2H epsilon-gallium selenide was studied in r²SCAN+rVV10 and r²SCAN, where its maximum longitudinal piezoelectric stress coefficient equals 0.15 C/m², its highest longitudinal piezoelectric charge constant d equals 2.0 pC/N, its largest shear piezoelectric modulus d equals 3.9 pC/N, its hydrostatic charge coefficient d$_h$ (absolute value) equals 0.0 pC/N, its maximum longitudinal g coefficient equals 21.1 mV m/N and its maximum thickness-mode electromechanical coupling coefficient k_t² equals 0.2 %. Within r²SCAN+rVV10 and r²SCAN, AgCd$_2$GaTe$_4$ (space group No. 121) is found to have a maximum longitudinal piezoelectric stress coefficient of 0.09 C/m², a highest longitudinal piezoelectric charge constant d of 2.2 pC/N, a largest shear piezoelectric modulus d of 5.3 pC/N, a hydrostatic charge coefficient d$_h$ (absolute value) of 0.0 pC/N, a maximum longitudinal g coefficient of 22.5 mV m/N and a maximum thickness-mode electromechanical coupling coefficient k_t² of 0.1 %. Within r²SCAN, AgPN$_2$ (space group No. 122) is found to have a maximum longitudinal piezoelectric stress coefficient of 0.25 C/m², a highest longitudinal piezoelectric charge constant d of 1.3 pC/N, a largest shear piezoelectric modulus d of 2.5 pC/N, a hydrostatic charge coefficient d$_h$ (absolute value) of 0.0 pC/N, a maximum longitudinal g coefficient of 12.7 mV m/N and a maximum thickness-mode electromechanical coupling coefficient k_t² of 0.2 %. Within r²SCAN, Ca₂ScAlS₅ (space group No. 36) is found to have a maximum longitudinal piezoelectric stress coefficient of 0.86 C/m², a highest longitudinal piezoelectric charge constant d of 19.6 pC/N, a largest shear piezoelectric modulus d of 20.2 pC/N, a hydrostatic charge coefficient d$_h$ (absolute value) of 12.8 pC/N, a maximum longitudinal g coefficient of 125 mV m/N and a maximum thickness-mode electromechanical coupling coefficient k_t² of 7.9 %. Within r²SCAN, SrCa$_2$(TeO$_3$)$_3$ (space group No. 4) is found to have a maximum longitudinal piezoelectric stress coefficient of 0.18 C/m², a highest longitudinal piezoelectric charge constant d of 4.9 pC/N, a largest shear piezoelectric modulus d of 9.7 pC/N, a hydrostatic charge coefficient d$_h$ (absolute value) of 3.3 pC/N, a maximum longitudinal g coefficient of 61.8 mV m/N and a maximum thickness-mode electromechanical coupling coefficient k_t² of 0.7 %. BaAl$_2$Te$_4$ (space group No. 97) was studied in r²SCAN+rVV10 and r²SCAN, where its maximum longitudinal piezoelectric stress coefficient equals 0.00 C/m², its highest longitudinal piezoelectric charge constant d equals 0.0 pC/N, its largest shear piezoelectric modulus d equals 4.3 pC/N, its hydrostatic charge coefficient d$_h$ (absolute value) equals 0.0 pC/N, its maximum longitudinal g coefficient equals 0.0 mV m/N and its maximum thickness-mode electromechanical coupling coefficient k_t² equals 0.0 %. Within r²SCAN, La$_6$Al$_2$GeS$_{14}$ (space group No. 143) is found to have a maximum longitudinal piezoelectric stress coefficient of 0.47 C/m², a highest longitudinal piezoelectric charge constant d of 13.9 pC/N, a largest shear piezoelectric modulus d of 17.5 pC/N, a hydrostatic charge coefficient d$_h$ (absolute value) of 0.0 pC/N, a maximum longitudinal g coefficient of 78.0 mV m/N and a maximum thickness-mode electromechanical coupling coefficient k_t² of 1.7 %. Mg2SiO4 (space group Cmc21) was studied in r²SCAN, where its maximum longitudinal piezoelectric stress coefficient equals 1.06 C/m², its highest longitudinal piezoelectric charge constant d equals 3.3 pC/N, its largest shear piezoelectric modulus d equals 8.2 pC/N, its hydrostatic charge coefficient d$_h$ (absolute value) equals 4.5 pC/N, its maximum longitudinal g coefficient equals 27.8 mV m/N and its maximum thickness-mode electromechanical coupling coefficient k_t² equals 2.4 %. Within r²SCAN+rVV10 and r²SCAN, CsDySiS$_4$ (space group No. 19) is found to have a maximum longitudinal piezoelectric stress coefficient of 0.01 C/m², a highest longitudinal piezoelectric charge constant d of 0.2 pC/N, a largest shear piezoelectric modulus d of 2.8 pC/N, a hydrostatic charge coefficient d$_h$ (absolute value) of 0.0 pC/N, a maximum longitudinal g coefficient of 2.1 mV m/N and a maximum thickness-mode electromechanical coupling coefficient k_t² of 0.0 %. BaAu$_2$SiSe$_3$S (space group No. 1) was studied in r²SCAN+rVV10 and r²SCAN, where its maximum longitudinal piezoelectric stress coefficient equals 0.29 C/m², its hydrostatic charge coefficient d$_h$ (absolute value) equals 4.8 pC/N, its maximum longitudinal g coefficient equals 112 mV m/N, its maximum thickness-mode electromechanical coupling coefficient k_t² equals 1.2 %, its thin-film piezo coefficient e31f (max.) equals 0.40 C/m² and its energy harvesting figure of merit in the optimum orientation equals 1.2 GPa. Within r²SCAN, AgAlS2 (space group Pna21) is found to have a maximum longitudinal piezoelectric stress coefficient of 0.35 C/m², a highest longitudinal piezoelectric charge constant d of 5.7 pC/N, a largest shear piezoelectric modulus d of 9.4 pC/N, a hydrostatic charge coefficient d$_h$ (absolute value) of 0.8 pC/N, a maximum longitudinal g coefficient of 80.4 mV m/N and a maximum thickness-mode electromechanical coupling coefficient k_t² of 1.4 %. Within r²SCAN, wurtzite-derived Zn$_3$MoN$_4$ is found to have a maximum longitudinal piezoelectric stress coefficient of 0.65 C/m², a highest longitudinal piezoelectric charge constant d of 3.8 pC/N, a largest shear piezoelectric modulus d of 5.3 pC/N, a hydrostatic charge coefficient d$_h$ (absolute value) of 0.1 pC/N, a maximum longitudinal g coefficient of 27.2 mV m/N and a maximum thickness-mode electromechanical coupling coefficient k_t² of 1.1 %. iseite (Mn$_2$Mo$_3$O$_8$) was studied in r²SCAN+U and HSE06, where its maximum longitudinal piezoelectric stress coefficient equals 0.31 C/m², its highest longitudinal piezoelectric charge constant d equals 2.3 pC/N, its largest shear piezoelectric modulus d equals 5.3 pC/N, its hydrostatic charge coefficient d$_h$ (absolute value) equals 1.3 pC/N, its maximum longitudinal g coefficient equals 20.2 mV m/N and its maximum thickness-mode electromechanical coupling coefficient k_t² equals 0.4 %. Al2SiTe (space group I-42d) was studied in r²SCAN+rVV10 and r²SCAN, where its maximum longitudinal piezoelectric stress coefficient equals 0.19 C/m², its highest longitudinal piezoelectric charge constant d equals 2.3 pC/N, its largest shear piezoelectric modulus d equals 4.1 pC/N, its hydrostatic charge coefficient d$_h$ (absolute value) equals 0.0 pC/N, its maximum longitudinal g coefficient equals 21.7 mV m/N and its maximum thickness-mode electromechanical coupling coefficient k_t² equals 0.3 %. Within r²SCAN+U+rVV10 and HSE06, InVSbF$_6$ (space group No. 143) is found to have a maximum longitudinal piezoelectric stress coefficient of 0.71 C/m², a highest longitudinal piezoelectric charge constant d of 53.5 pC/N, a largest shear piezoelectric modulus d of 65.1 pC/N, a hydrostatic charge coefficient d$_h$ (absolute value) of 49.3 pC/N, a maximum longitudinal g coefficient of 513 mV m/N and a maximum thickness-mode electromechanical coupling coefficient k_t² of 24.4 %. Within r²SCAN+rVV10 and r²SCAN, ordered ZnTe$_{0.5}$Se$_{0.5}$ (space group No. 115) is found to have a maximum longitudinal piezoelectric stress coefficient of 0.03 C/m², a highest longitudinal piezoelectric charge constant d of 0.4 pC/N, a largest shear piezoelectric modulus d of 0.8 pC/N, a hydrostatic charge coefficient d$_h$ (absolute value) of 0.0 pC/N, a maximum longitudinal g coefficient of 4.1 mV m/N and a maximum thickness-mode electromechanical coupling coefficient k_t² of 0.0 %. β-lithium beryllium silicate was studied in r²SCAN, where its maximum longitudinal piezoelectric stress coefficient equals 0.75 C/m², its highest longitudinal piezoelectric charge constant d equals 4.3 pC/N, its largest shear piezoelectric modulus d equals 6.5 pC/N, its hydrostatic charge coefficient d$_h$ (absolute value) equals 0.1 pC/N, its maximum longitudinal g coefficient equals 67.1 mV m/N and its maximum thickness-mode electromechanical coupling coefficient k_t² equals 4.0 %. Within r²SCAN+rVV10 and r²SCAN, 3R-zirconium dichloride is found to have a maximum longitudinal piezoelectric stress coefficient of 0.04 C/m², a highest longitudinal piezoelectric charge constant d of 0.5 pC/N, a largest shear piezoelectric modulus d of 0.9 pC/N, a hydrostatic charge coefficient d$_h$ (absolute value) of 0.5 pC/N, a maximum longitudinal g coefficient of 13.3 mV m/N and a maximum thickness-mode electromechanical coupling coefficient k_t² of 0.0 %. Dy3BeCrS7 (space group P63) was studied in r²SCAN and HSE06, where its maximum longitudinal piezoelectric stress coefficient equals 0.72 C/m², its highest longitudinal piezoelectric charge constant d equals 6.7 pC/N, its largest shear piezoelectric modulus d equals 7.8 pC/N, its hydrostatic charge coefficient d$_h$ (absolute value) equals 3.3 pC/N, its maximum longitudinal g coefficient equals 50.1 mV m/N and its maximum thickness-mode electromechanical coupling coefficient k_t² equals 3.0 %. Within r²SCAN, germanium dioxide (space group No. 5) is found to have a maximum longitudinal piezoelectric stress coefficient of 0.15 C/m², a highest longitudinal piezoelectric charge constant d of 3.4 pC/N, a largest shear piezoelectric modulus d of 11.6 pC/N, a hydrostatic charge coefficient d$_h$ (absolute value) of 0.3 pC/N, a maximum longitudinal g coefficient of 75.0 mV m/N and a maximum thickness-mode electromechanical coupling coefficient k_t² of 0.9 %. Within r²SCAN, half-Heusler LuNiBi (space group No. 216) is found to have a maximum longitudinal piezoelectric stress coefficient of 0.29 C/m², a highest longitudinal piezoelectric charge constant d of 2.8 pC/N, a largest shear piezoelectric modulus d of 4.8 pC/N, a hydrostatic charge coefficient d$_h$ (absolute value) of 0.0 pC/N, a maximum longitudinal g coefficient of 12.8 mV m/N and a maximum thickness-mode electromechanical coupling coefficient k_t² of 0.2 %. Within r²SCAN, NiSi$_3$P$_4$ (space group No. 121) is found to have a maximum longitudinal piezoelectric stress coefficient of 0.69 C/m², a highest longitudinal piezoelectric charge constant d of 3.9 pC/N, a largest shear piezoelectric modulus d of 7.3 pC/N, a hydrostatic charge coefficient d$_h$ (absolute value) of 0.0 pC/N, a maximum longitudinal g coefficient of 23.2 mV m/N and a maximum thickness-mode electromechanical coupling coefficient k_t² of 1.2 %. La₃MnAlS₇ (space group No. 173) was studied in r²SCAN and HSE06, where its maximum longitudinal piezoelectric stress coefficient equals 1.75 C/m², its highest longitudinal piezoelectric charge constant d equals 49.0 pC/N, its largest shear piezoelectric modulus d equals 51.1 pC/N, its hydrostatic charge coefficient d$_h$ (absolute value) equals 15.6 pC/N, its maximum longitudinal g coefficient equals 167 mV m/N and its maximum thickness-mode electromechanical coupling coefficient k_t² equals 18.0 %. stannite copper cadmium germanium sulfide was studied in r²SCAN, where its maximum longitudinal piezoelectric stress coefficient equals 0.27 C/m², its highest longitudinal piezoelectric charge constant d equals 3.2 pC/N, its largest shear piezoelectric modulus d equals 6.7 pC/N, its hydrostatic charge coefficient d$_h$ (absolute value) equals 0.0 pC/N, its maximum longitudinal g coefficient equals 33.2 mV m/N and its maximum thickness-mode electromechanical coupling coefficient k_t² equals 0.5 %. Within r²SCAN, ordered Cu$_2$Cd$_{0.5}$Zn$_{0.5}$SnS$_4$ (space group No. 111) is found to have a maximum longitudinal piezoelectric stress coefficient of 0.26 C/m², a highest longitudinal piezoelectric charge constant d of 3.3 pC/N, a largest shear piezoelectric modulus d of 7.1 pC/N, a hydrostatic charge coefficient d$_h$ (absolute value) of 0.0 pC/N, a maximum longitudinal g coefficient of 29.8 mV m/N and a maximum thickness-mode electromechanical coupling coefficient k_t² of 0.5 %. Within r²SCAN, Zr2Pt2GaSb (space group I-42d) is found to have a maximum longitudinal piezoelectric stress coefficient of 0.23 C/m², a highest longitudinal piezoelectric charge constant d of 1.6 pC/N, a largest shear piezoelectric modulus d of 2.8 pC/N, a hydrostatic charge coefficient d$_h$ (absolute value) of 0.0 pC/N, a maximum longitudinal g coefficient of 8.7 mV m/N and a maximum thickness-mode electromechanical coupling coefficient k_t² of 0.1 %. Sr₃FeMoO₇ (space group No. 107) was studied in r²SCAN+U and PBEsol+U, where its maximum longitudinal piezoelectric stress coefficient equals 1.51 C/m², its highest longitudinal piezoelectric charge constant d equals 15.3 pC/N, its largest shear piezoelectric modulus d equals 41.6 pC/N, its hydrostatic charge coefficient d$_h$ (absolute value) equals 4.7 pC/N, its maximum longitudinal g coefficient equals 55.4 mV m/N and its maximum thickness-mode electromechanical coupling coefficient k_t² equals 5.6 %. TeSe$_2$ (space group No. 5) was studied in r²SCAN+rVV10 and r²SCAN, where its maximum longitudinal piezoelectric stress coefficient equals 1.63 C/m², its highest longitudinal piezoelectric charge constant d equals 100 pC/N, its largest shear piezoelectric modulus d equals 153 pC/N, its hydrostatic charge coefficient d$_h$ (absolute value) equals 27.9 pC/N, its maximum longitudinal g coefficient equals 285 mV m/N and its maximum thickness-mode electromechanical coupling coefficient k_t² equals 36.1 %. Within r²SCAN, K3V5O14 (space group P31m) is found to have a maximum longitudinal piezoelectric stress coefficient of 0.68 C/m², a highest longitudinal piezoelectric charge constant d of 22.1 pC/N, a largest shear piezoelectric modulus d of 43.2 pC/N, a hydrostatic charge coefficient d$_h$ (absolute value) of 16.3 pC/N, a maximum longitudinal g coefficient of 326 mV m/N and a maximum thickness-mode electromechanical coupling coefficient k_t² of 12.9 %. ZnGa2Te2S2 (space group P1) was studied in r²SCAN+rVV10 and r²SCAN, where its maximum longitudinal piezoelectric stress coefficient equals 0.17 C/m², its highest longitudinal piezoelectric charge constant d equals 2.5 pC/N, its largest shear piezoelectric modulus d equals 4.3 pC/N, its hydrostatic charge coefficient d$_h$ (absolute value) equals 1.1 pC/N, its maximum longitudinal g coefficient equals 27.1 mV m/N and its maximum thickness-mode electromechanical coupling coefficient k_t² equals 0.3 %. SrAg2SiSeS3 (space group P1) was studied in r²SCAN, where its maximum longitudinal piezoelectric stress coefficient equals 0.44 C/m², its highest longitudinal piezoelectric charge constant d equals 11.3 pC/N, its largest shear piezoelectric modulus d equals 20.1 pC/N, its hydrostatic charge coefficient d$_h$ (absolute value) equals 2.6 pC/N, its maximum longitudinal g coefficient equals 81.9 mV m/N and its maximum thickness-mode electromechanical coupling coefficient k_t² equals 1.9 %. Within r²SCAN, BaAlSiH (space group No. 156) is found to have a maximum longitudinal piezoelectric stress coefficient of 0.29 C/m², a highest longitudinal piezoelectric charge constant d of 3.2 pC/N, a largest shear piezoelectric modulus d of 4.4 pC/N, a hydrostatic charge coefficient d$_h$ (absolute value) of 5.3 pC/N, a maximum longitudinal g coefficient of 20.3 mV m/N and a maximum thickness-mode electromechanical coupling coefficient k_t² of 0.7 %.